Within hybrid DFT (HSE06), a Mg–H defect pair (Mg_Ti–H_i) in anatase titanium(IV) oxide (remark: the host may rearrange around Mg_Ti–H_i(+2); shallow levels aren't counted) is found to have a highest stable charge state q_max of 2 e.
Within r²SCAN with HSE06 band edges, an O vacancy (VO) in beta-beryllium monoxide (in the growth that favours it most) (remark: further charges may be stable) is found to have a formation energy with the Fermi level at midgap of 1.93 eV.
Ti on Hf's site next to a vacancy of Hf in HfO2 (space group Pca21) was studied in hybrid DFT (HSE06) (remark: the host may rearrange around Ti_Hf–v_Hf(-1); Ti_Hf–v_Hf can rearrange into a lower defect; the host may rearrange around v_Hf(-1); v_Hf can rearrange into a lower defect), where its pair binding energy (> 0 is attractive) for (Ti_Hf–V_Hf)[-] from Ti_Hf[0] + V_Hf[-] equals 0.47 eV.
The (11-1) surface of monoclinic Ag3P11 (space group Cm) (terminated by a half layer of Ag over P, from the bulk band edges) was studied in DFT (r2SCAN), where its VBM depth below vacuum equals 4.80 eV.
The (110) surface of TbAl2 (space group Fd-3m) (ending in half a plane of Al over TbAl) was studied in DFT (r2SCAN), where its work function φ equals 3.94 eV.
Within PBE0, a F–vacancy defect pair (FO–VO) in argutite (germanium(IV) oxide) is found to have a pair binding energy (> 0 is attractive) for (F_O–V_O)[3+] from F_O[+] + V_O[2+] of -0.48 eV and a pair binding energy (> 0 is attractive) for (F_O–V_O)[+] from F_O[+] + V_O[0] of 0.49 eV.
A neutral O vacancy (VO) in orthorhombic GaY3O6 (space group Cmc2_1) (site 4a at 0 0.46 0.72, O-rich) was studied in DFT (r2SCAN), where its unrelaxed defect formation energy equals 5.73 eV and its change in net magnetic moment equals 0.0 Bohr magnetons.
Within r²SCAN+rVV10 with HSE06 band edges, a Br vacancy (VBr) in tetragonal Sn2RbBr5 (space group I4/mcm) (site 16l at 0.16 0.66 0.36) is found to have a (+/0) defect level above the top of the valence band of 2.40 eV and a (+/0) defect level below the bottom of the conduction band of 0.63 eV.
Se incorporated on the I sublattice (SeI) in monoclinic platinum triiodide (PtI3) (space group C2/c) (site 8f at 0.14 0.1 0.12) was studied in r²SCAN+rVV10 with HSE06 band edges, where its ZPL energy for hole capture by the -1 charge state equals 0.72 eV, its structural relaxation energy after a defect of charge -1 captures a hole equals 0.10 eV, its photoluminescence peak energy for radiative recombination of a valence-band hole with the defect in charge state -1 equals 0.62 eV and its 300 K emission peak width (FWHM) for capture of a VBM hole by the -1 charge state equals 0.17 eV.
A F–N defect pair (FO–NO) in beta-gallium sesquioxide was studied in hybrid DFT (HSE06), where its (2+/+) defect level above the top of the valence band equals 1.20 eV, its (2+/+) defect level below the bottom of the conduction band equals 2.99 eV, its (+/0) defect level above the top of the valence band equals 1.81 eV and its (+/0) defect level below the bottom of the conduction band equals 2.38 eV.
The (100) surface of ZrCoSi (space group Pnma) (ending in half a plane of Zr over Co) was studied in DFT (r2SCAN), where its average surface stress (fxx + fyy)/2 (positive in tension) equals 2.0 N/m.
Within DFT (r2SCAN), a neutral Ir vacancy (VIr) in L10 IrNb (Ir-rich) is found to have an E_f of 3.13 eV.
Within r²SCAN with HSE06 band edges, Ti vacancy in Pb2ZrTiO6 (space group P4mm) (in the growth that favours it most) (remark: further charges may be stable) is found to have a ΔEf(q = +4) with the Fermi energy at the VBM of 3.09 eV, a ΔEf(q = +3) with the Fermi energy at the VBM of 3.65 eV, a ΔEf(q = +2) with the Fermi energy at the VBM of 4.20 eV, a ΔEf(q = +1) with the Fermi energy at the VBM of 4.64 eV, a ΔEf(q = 0) with the Fermi energy at the VBM of 5.19 eV and a ΔEf(q = -1) with the Fermi energy at the VBM of 6.05 eV.
Within DFT (r2SCAN), the (110) surface of tetragonal MgTm2Ge2 (space group P4/mbm) (terminated by a half layer of Mg over Tm) is found to have a work function φ of 3.44 eV.
Li on Ca's site in titanite-type CaGe2O5 (space group C2/c) was studied in hybrid DFT (HSE06) (remark: further charges may be stable), where its (0/-) defect level above the top of the valence band equals 0.92 eV and its (0/-) defect level below the bottom of the conduction band equals 3.71 eV.
Within hybrid DFT (HSE06), a P vacancy (VP) in chalcopyrite magnesium silicon diphosphide (remark: further charges may be stable) is found to have a (3+/+) defect level above the top of the valence band of 0.37 eV, a (3+/+) defect level below the bottom of the conduction band of 1.63 eV, a (+/0) defect level above the top of the valence band of 1.13 eV, a (+/0) defect level below the bottom of the conduction band of 0.87 eV, a (0/-) defect level above the top of the valence band of 1.51 eV and a (0/-) defect level below the bottom of the conduction band of 0.49 eV.
Within r²SCAN+rVV10 with HSE06 band edges, a native Se interstitial (Se_i) in orthorhombic Cd4TeSe3 (space group Pmm2) (remark: further charges may be stable) is found to have a zero-phonon line energy E_ZPL for capture of an electron by the defect with charge +2 of 0.95 eV, a reorganization energy for electron capture by the q = +2 defect of 0.63 eV, a mean phonon energy Eph for capture of an electron by the +2 charge state of 12 meV, a lower-bound Huang-Rhys factor for capture of an electron by the defect with charge +2 of 52.2 and a classical barrier for nonradiative electron capture in the +2 charge state of 0.04 eV.
The (100) surface of triclinic CaSi2O5 (terminated by O over Si, O and O, from the bulk band edges) was studied in DFT (r2SCAN), where its EA equals 1.44 eV.
Within r²SCAN with HSE06 band edges, C on N's site in GaAlN2 (space group Pmc21) (site 2a at 0 0.17 0.39, in the growth that favours it most) is found to have a formation energy with the Fermi level at midgap of 2.47 eV.
The (011) surface of triclinic Bi2CsBr7 (space group P-1) (terminated by 2 Br over CsBr) was studied in r²SCAN+rVV10, where its bulk CBM minus lowest unoccupied surface-state energy equals 0.13 eV and its average surface stress (fxx + fyy)/2 (positive in tension) equals 0.0 N/m.
Within r²SCAN+U, a substitutionally disordered alloy of Mg0.25Ni0.75O (space group Fm-3m) is found to have an avg. NN spacing (Ni–O) of 2.09 Å and an avg. NN spacing (Mg–O) of 2.09 Å.
Within DFT (r2SCAN), the (110) surface of MgCu2 (space group Fd-3m) (ending in half a plane of Cu over MgCu) is found to have a surface energy per unit area of 1.43 J/m².
N incorporated on the S sublattice (NS) in stannite-type copper cadmium tin sulphide was studied in r²SCAN with HSE06 band edges, where its number of unpaired electrons in the 0 charge state equals 1 and its number of unpaired electrons in the -1 charge state equals 0.00.
Within r²SCAN+U, the (10-11) surface of hexagonal indium manganite (MnInO3) (space group P6_3/mmc) (terminated by a half layer of In over 2 O) is found to have a local magnetic moment of the topmost Mn atoms of 3.15 Bohr magnetons.
A self-trapped electron polaron in tetragonal Cd2GeSiP4 (space group I-4) was studied in DFT (r2SCAN) (remark: no self-trapped carrier was found), where its trapping energy E_trap equals 0.00 eV.
P on S's site in Bi3In4S10 (space group P-1) (site 2i at 0.37 0.52 0.9) was studied in r²SCAN with HSE06 band edges, where its (3+/-) defect level above the top of the valence band equals 0.55 eV and its (3+/-) defect level below the bottom of the conduction band equals 1.03 eV.
Ni on Sc's site in ScOCl (space group Pmmn) was studied in r²SCAN+rVV10 with HSE06 band edges (remark: further charges may be stable), where its (2-/3-) defect level above the top of the valence band equals 5.54 eV and its (2-/3-) defect level below the bottom of the conduction band equals 0.45 eV.
triclinic Bi2S6O21 (space group P-1) was studied in DFT (r2SCAN), where its calculated smallest direct gap equals 4.94 eV and its calculated band gap including spin-orbit coupling equals 3.78 eV.
Within DFT (r2SCAN), the (10-10) surface of NbGe2 (space group P6222) (ending in half a plane of Ge over Nb and, on the other side, ending in half a plane of Ge over Ge) is found to have a γ_avg of 1.61 J/m² and a mean direction-averaged surface stress (tensile positive) of 1.3 N/m.
Within DFT (r2SCAN), the (001) surface of orthorhombic Sn2CaO4 (space group Imma) (terminated by Sn2O4 over Sn, from the bulk band edges) is found to have a VBM depth below vacuum of 5.12 eV.
A Na–vacancy defect pair (NaCa–VCa) in cubic calcium difluoride (CaF2) (space group Fm-3m) was studied in hybrid DFT (HSE06) (remark: Na_Ca–v_Ca(-3) may not be converged), where its pair binding energy (> 0 is attractive) for (Na_Ca–V_Ca)[3-] from Na_Ca[-] + V_Ca[2-] equals -1.02 eV.
Within DFT (r2SCAN), the (001) surface of monoclinic zirconium(IV) oxide (space group P2_1/c) (terminated by O over O and Zr) is found to have a position of filled surface states above the valence band edge of 0.22 eV and an average surface stress (fxx + fyy)/2 (positive in tension) of 3.0 N/m.